Simulation summary

reaction Ta(CH₃)₃Cl₂* → Ta(CH₃)₂Cl₂* + CH₃* on Si-terminated TaSi₂(101̄2) precovered with 6.5 CH₃ per nm², periodic surface cell of 1.53 square nanometres / rev-vdW-DF2 (remark: this method missed its lab check on clean surfaces' barriers; the surface itself rearranges; the layer rearranges into a higher form than its reference, and a lower one may exist) / Ea from the adsorbed reactant 1.29 eV / transition-state energy relative to the gas-phase reactant 0.83 eV
Rh(CH₂CHCH₂)₃* dissociation into Rh(CH₂CHCH₂)₂* and CH₂CHCH₂* on Rh(100) / rev-vdW-DF2 (remark: this method missed its lab check; a bond is so stretched that an adsorbate may be little more than its pieces; the path may not begin at the reactant's pose; it probably has a faster way to split; the saddle is mainly another motion than the bond's breaking; the top lies below the separated reactants or products) / Ea from the adsorbed reactant -0.05 eV
elementary step cyclo[C(O)CH₂CH₂CHCHCH₂CH₂CH]* → cyclo[C(O)CH₂CH₂CCHCH₂CH₂CH]* + H* on the Pt(111) surface / r2SCAN+rVV10//rev-vdW-DF2 (remark: the same calculation in rev-vdW-DF2 missed its lab check) / Ea from the adsorbed reactant 0.61 eV
the reaction Al(CH3)2Cl* → Al(CH3)Cl* + CH3* on Al-terminated RuAl(100) precovered with 3.1 (Cp) per nm², 1.61 nm² cell / rev-vdW-DF2 (remark: this method missed its lab check on clean surfaces' barriers; the saddle has no imaginary mode on a rigid slab) / Ea from the adsorbed reactant 1.24 eV
reaction Ir(C2H4)2(acac)* → Ir(C2H4)2* + acac* on Ir(111) precovered with 2.5 acac per nm², 1.61 nm² cell, acac: acetylacetonate / optB88-vdW//rev-vdW-DF2 (remark: the same calculation in rev-vdW-DF2 missed its lab check on clean surfaces' barriers; the barrier may be far too high, as the path may not begin at the reactant's lowest pose) / Ea from the adsorbed reactant 1.50 eV / transition-state energy relative to the gas-phase reactant 0.33 eV
the reaction Hf(NH3)Br* → Hf(NH3)* + Br* on Hf/N-terminated HfN(100) / optB88-vdW//rev-vdW-DF2 (remark: the same calculation in rev-vdW-DF2 missed its lab check; the top lies below the separated reactants or products) / Ea from the adsorbed reactant 0.47 eV
the reaction Si3H8* → SiH3SiH2* + SiH3* on Si-terminated CoSi2(111) precovered with 3.6 CO per nm², 1.12 nm² cell / r2SCAN+rVV10//rev-vdW-DF2 (remark: the same calculation in rev-vdW-DF2 missed its lab check on clean surfaces' barriers) / Ea from the adsorbed reactant 0.88 eV / transition-state energy relative to the gas-phase reactant 0.41 eV / change in transition-state energy from the clean surface, with both energies relative to the gas 0.17 eV
elementary step CH₃CH₂I* ⟶ C₂H₅* + I* on a Ru(0001) surface precovered with trimethylenemethane, C(CH2)3, at 2.9 nm⁻², 1.02 nm² cell, tmm: trimethylenemethane / rev-vdW-DF2 (remark: this method missed its lab check on clean surfaces' barriers) / Ea from the adsorbed reactant 0.87 eV / reverse activation barrier from the separately adsorbed products 2.27 eV / transition-state energy relative to the gas-phase reactant 0.51 eV
elementary step SiBrCl* + * → SiCl* + Br* on Mo₅Si₃(110) with Si termination / r2SCAN+rVV10//rev-vdW-DF2 (remark: the same calculation in rev-vdW-DF2 missed its lab check) / Ea from the adsorbed reactant 0.64 eV
reaction (Cp)* → cyclo[CCHCHCHCH]* + H* on Al-terminated D023-ZrAl3(110) / optB88-vdW//rev-vdW-DF2 (remark: the same calculation in rev-vdW-DF2 missed its lab check) / Ea from the adsorbed reactant 1.32 eV
reaction Al(N(CH3)2)(EtCp)* → Al(EtCp)* + N(CH3)2* on Al-terminated Ni2Al3(10-11) / rev-vdW-DF2 (remark: this method missed its lab check) / Ea from the adsorbed reactant 0.72 eV
elementary step TaBr* → Ta* + Br* on the Al-terminated Al₃Ta(110) surface bearing 17.9 pre-adsorbed Ta per nm², periodic surface cell of 1.4 square nanometres / rev-vdW-DF2 (remark: this method missed its lab check on clean surfaces' barriers) / Ea from the adsorbed reactant 0.06 eV / reverse activation barrier from the separately adsorbed products 0.32 eV / change in transition-state energy from the clean surface, with both energies relative to the gas -3.12 eV
the reaction Al(CH3)* → Al* + CH3* on Al/Cu-terminated θ-CuAl2(101) / r2SCAN+rVV10//rev-vdW-DF2 (remark: the same calculation in rev-vdW-DF2 missed its lab check) / Ea from the adsorbed reactant 0.90 eV
cleavage of Ni(CH₂CHCH₂)₂* into Ni(CH₂CHCH₂)(CH₂CHCH)* + H* on a NiSi₂(111) slab terminated by Si and pre-covered by 5.2 CH₂CHCH₂ per nm², periodic surface cell of 1.15 square nanometres / r2SCAN+rVV10//rev-vdW-DF2 (remark: the same calculation in rev-vdW-DF2 missed its lab check on clean surfaces' barriers; the surface itself rearranges; it may split as it lands; the layer has a lower arrangement that the search missed; the layer rearranges into a higher form than its reference, and a lower one may exist; the search may have missed a lower arrangement of the layer) / Ea from the adsorbed reactant 1.63 eV
cleavage of Si₃H₈* into SiH₃SiH₂SiH₂* and H* on CoSi(100) with Co/Si termination and 1.9 preadsorbed EtCp per nm², periodic surface cell of 1.56 square nanometres / rev-vdW-DF2 (remark: this method missed its lab check on clean surfaces' barriers; it may split as it lands; the barrier may be too low, as DFT didn't follow the whole path) / Ea from the adsorbed reactant 0.48 eV
on-surface decomposition of Mo(N(CH₃)₂)4* to Mo(N(CH₃)₂)3* and N(CH₃)₂* on Mo(110) with an Si coverage of 11.4 per nm², periodic surface cell of 1.75 square nanometres / rev-vdW-DF2 (remark: this method missed its lab check on clean surfaces' barriers; includes a transfer of charge that depends on the cell, and is probably overstated; the surface itself rearranges; DFT didn't follow the whole path) / Ea from the adsorbed reactant 0.30 eV
Ru(CO)₄* → Ru(CO)₃* + CO* on Si-precovered (14.4 nm⁻²) Ru/Si-terminated CsCl-type RuSi(110), periodic surface cell of 0.97 square nanometres / rev-vdW-DF2 (remark: this method missed its lab check on clean surfaces' barriers; an adsorbed state may be short-lived) / Ea from the adsorbed reactant 0.34 eV
reaction Zr(CH3O)(MeCp)2(CH2)* → Zr(CH3O)(MeCp)2* + CH2* on Si-terminated ZrSi2(021) (axes c < a < b) / r2SCAN+rVV10//rev-vdW-DF2 (remark: the same calculation in rev-vdW-DF2 missed its lab check) / Ea from the adsorbed reactant 0.71 eV
reaction SiHCl3* → SiCl3* + H* on Si-terminated IrSi(011) (axes b < a < c) precovered with 2.5 CH2CHCH2 per nm², periodic surface cell of 1.57 square nanometres / r2SCAN+rVV10//rev-vdW-DF2 (remark: the same calculation in rev-vdW-DF2 missed its lab check on clean surfaces' barriers; the saddle has no imaginary mode on a rigid slab) / Ea from the adsorbed reactant 0.94 eV / transition-state energy relative to the gas-phase reactant 0.52 eV / change in transition-state energy from the clean surface, with both energies relative to the gas 1.05 eV
dissociation of adsorbed SiClI₂ into adsorbed SiClI and adsorbed I on the Si-terminated (021) surface of C49-TiSi₂ (indexed with a < c < b) / optB88-vdW//rev-vdW-DF2 (remark: the same calculation in rev-vdW-DF2 missed its lab check; the surface itself rearranges; an adsorbate has partly split; further bonds break past the saddle) / Ea from the adsorbed reactant 0.07 eV
reaction Rh(CH2CHCH2)(CO)2* → Rh(CH2CHCH2)(CO)* + CO* on Si-terminated MnP-type RhSi(011) (axes b < a < c) precovered with 3.8 N(CH3)2 per nm², periodic surface cell of 1.58 square nanometres / RPBE//rev-vdW-DF2 (remark: the reactant is unbound in this method, so this means little) / Ea from the adsorbed reactant 0.75 eV
reaction Ni(CO)4* → Ni(CO)3* + CO* on Ni-terminated δ-Ni2Si(100) (axes b < a < c) precovered with 7.6 H per nm², periodic surface cell of 1.05 square nanometres / optB88-vdW//rev-vdW-DF2 (remark: the same calculation in rev-vdW-DF2 missed its lab check on clean surfaces' barriers; the layer rearranges into a higher form than its reference, and a lower one may exist; an adsorbed state may be short-lived; it may split as it lands; the barrier may be too high, as the path starts above the reactants' lowest state) / Ea from the adsorbed reactant 0.55 eV
reaction Ni(iPr-dad)2* → Ni(CH3CH(CH3)NCHCHNC(CH3)CH3)(iPr-dad)* + H* on Ni/Si-terminated NiSi(111) precovered with 3.9 Cl per nm², 1.54 nm² cell, iPr-dad: 1,4-diisopropyl-1,4-diazabutadiene / rev-vdW-DF2 (remark: this method missed its lab check on clean surfaces' barriers; includes a transfer of charge that depends on the cell, and is probably overstated; the layer rearranges into a higher form than its reference, and a lower one may exist; the search may have missed a lower arrangement of the layer) / Ea from the adsorbed reactant 0.62 eV
Al(N(CH₃)₂)2Cl* ⟶ Al(N(CH₃)₂)2* + Cl* over Al/Cu-terminated η2-CuAl(001) (cell axes b < c < a) / optB88-vdW//rev-vdW-DF2 (remark: the same calculation in rev-vdW-DF2 missed its lab check) / Ea from the adsorbed reactant 1.03 eV / transition-state energy relative to the gas-phase reactant -2.38 eV